Simulation summary

PBE0-D3(BJ)/SMD//B3LYP-D4 gives Ge-Ge bond cleavage in GeH2(OH)-GeH3 (a cluster model of germanium) by OH⁻ in aqueous solution (associative attack at 1 molar etchant, with 3 more water molecules included explicitly) (remark: this method missed its lab check; ωB97M-V's barriers for Ge and SiGe are far above those from measured etch rates) a Gibbs energy barrier at 25 °C (largest rise from the reactants or any minimum reached first) of 75.3 kJ/mol and a log10 of the Eyring rate per bond in s⁻¹ (25 °C, 1 mol/L of etchant) of -0.4.

scalar-relativistic r2SCAN gives the isolated neutral F–K diatomic system (lowest-lying state found, taken as positive with the positive pole at K) a dipole moment (0.4 Å apart) of -1.03 D, a dipole moment (0.45 Å apart) of 0.70 D, a dipole moment (0.5 Å apart) of 0.70 D, a dipole moment (0.6 Å apart) of 0.72 D, a dipole moment (0.7 Å apart) of -0.30 D and a dipole moment (0.8 Å apart) of -0.52 D.

LAK on r2SCAN geometries gives an H atom (of a hydroxyl; nearest O at 0.967 and 2.26 Å; its O has Zn at 2.01 Å (which has 6 O), In at 2.18 Å (5 O), In at 2.36 Å (6 O)) at interstitial H (charge +1; as a hydroxyl; nearest metals Zn at 2.4 Å, In at 2.5 Å, Ga at 2.6 Å, Ga at 2.9 Å and In at 2.9 Å) in amorphous In-Ga-Zn oxide (In:Ga:Zn = 3:1:2) (remark: such values missed their lab check, which had only other elements; a learned potential made the glass; includes a lasting rearrangement of the glass) a quadrupole coupling C_Q of ²H of 0.298 MHz and a field-gradient asymmetry η of 0.05.

binary-encounter-Bethe (BEB) theory on Hartree-Fock orbitals with an ωB97M-V threshold predicts that gaseous LaOCl (name: chlorooxolanthanum) (remark: not checked against measurements; Hartree-Fock's electronic state may differ from DFT's) has an electron-impact ionization rate coefficient (Maxwellian electrons, kT = 2 eV) of 4.2e-16 m³/s, an electron-impact ionization rate coefficient (Maxwellian electrons, kT = 3 eV) of 3.2e-15 m³/s, an electron-impact ionization rate coefficient (Maxwellian electrons, kT = 5 eV) of 1.8e-14 m³/s and an electron-impact ionization rate coefficient (Maxwellian electrons, kT = 10 eV) of 8.4e-14 m³/s.

RPBE//rev-vdW-DF2 predicts that N(CH3)3* + O* → CH3N(CH2)CH3* + OH* on Ru(0001) (remark: not checked against measurements) has a reaction energy (each species adsorbed separately) of 0.52 eV.

ωB97M-V//r2SCAN+rVV10 gives atomic H adsorbed on dried amorphous SiO2, with strained, exposed Si and 1.4 free OH per nm² (adsorbate surface density 0.69 × 10¹⁸ m⁻²) (remark: the same calculation in r2SCAN+rVV10 missed its lab check; one small patch, and a learned potential made the glass; the surface is metastable, as it has a lower form; a bond of the surface opens) an adsorption energy (negative if bound) of -1.32 eV and an adsorption energy (against half a free H2 molecule) of 1.03 eV.

r2SCAN+rVV10 predicts that w-ZnO:Mg with Mg at 75% of cation sites (fully relaxed Mg36Zn12O48 supercell, one special quasi-random structure) (remark: not checked against measurements) has a longitudinal sound speed along c at open circuit of 7.49 km/s.

ωB97X-D3(BJ) gives gaseous S2⁺ (doublet, cation of: disulfur) a S-S distance of 1.798 Å.